When the (001) surface of BiAsO4 in I41/a (11.6 Å film) is calculated with PBEsol, the electron affinity χ is 4.72 eV.